Formula & Space group & Case & Theory & Remark & Result \\
\hline
VSi2 & P6_222 & hydrogen interstitial, most stable site, H taken from H2 gas & PBEsol on rescaled r2SCAN geometries & not checked against measurements & dissolution energy neglecting zero-point vibrations 0.71 eV; energy of dissolution (r2SCAN ZPVE included) 0.80 eV \\
polar orthorhombic (Pca21) ZrO2 with Dy on 12.5% of the cation sites and compensating vacancies on 3.12% of the O sites & - & stress-free, one quasi-random Zr28Dy4O62 cell & hybrid DFT (HSE06) & not checked against measurements; a more distorted form of the stress-free polar phase is lower & a-axis length 5.287 Å; b-axis lattice parameter 5.103 Å; cell parameter c 5.156 Å \\
Si0.5Ge0.5(100)-(2×1) with the single dangling bond of every dimer atom passivated by H & - & cell's unreacted Si-H bonds (3, held in place) around the step Si-H* + HfCl4 → Si-HfCl3* + HCl, 1.2 nm² cell & PBEsol Born charges & not checked against measurements; one random arrangement of the alloy; rough, from few k-points & ΣI_IR of their stretches (before the step, E ∥ surface normal) 39 km/mol \\
surface-bound NO on the Al-terminated (001) plane of theta-phase CuAl2 & - & 1.46 nm² cell & rev-vdW-DF2 & not checked against measurements; the surface itself rearranges & mean adsorption energy per adsorbate at 5.5 per nm² (negative values mean binding) -3.96 eV; mean adsorption energy per adsorbate at 6.8 per nm² (negative values mean binding) -3.82 eV \\
gas-phase ion-pair formation e⁻ + BCl2(NMe2) → BCl2⁺ + NMe2⁻ + e⁻ & - & - & ωB97M-V//ωB97X-D3(BJ) & not checked against measurements & thermochemical reaction threshold ΔE(0 K) 12.16 eV \\
InAs & - & magnesium dopant on an indium site, charge -1 & DFT (r2SCAN) & the host's gap nearly or wholly closes in this functional & on-site IFC of Mg (isotropic) 6.0 eV/Å² \\
dissociation of adsorbed CH3NCH2 into adsorbed CH2NCH2 and H on the Ni/Si-terminated NiSi(111) surface & - & - & RPBE//rev-vdW-DF2 & not checked against measurements & energy of reaction with all species adsorbed separately -0.07 eV \\
substitutional N at the O site in a-InGaZnO with In:Ga:Zn = 5:1:6 & - & charge +1, as N bonded to an O, with O bonded to Zn at 1.98 Å, Zn at 2.03 Å, In at 2.47 Å, and N bonded to Zn at 1.92 Å, Zn at 1.98 Å, In at 2.22 Å & DFT (r2SCAN) & a learned potential made the glass & O–N distance 1.530 Å; maximum harmonic wavenumber ν̃_max of the defect atoms, host held fixed 735 cm-1; q_Bader of that O -0.87 e; q_Bader of that N -0.86 e \\